First-principles data

formula; theory; remark; result
Cmce P(010) on P63/mmc InGaO3(10-12); r²SCAN+rVV10 with HSE06 band edges; -; "valence offset (film less substrate) 3.63 eV; conduction offset (film less substrate) 0.73 eV"
SrF2(110) deposited on Ti(10-11); r²SCAN+rVV10; this method missed its lab check; electronic permittivity of the film along the normal 2.18
crystalline AlTi electrode on a-HfSiO4, with 4.5 interfacial O atoms per nm²; r²SCAN with HSE06 band edges; "a learned potential made the glass; doubtful"; hole barrier 4.662 eV
a-Hf0.9Y0.1O1.95 deposited on GaN; r²SCAN with hybrid band edges; "a learned potential made the glass; this method failed a lab check: barrier for electrons"; electron barrier 1.896 eV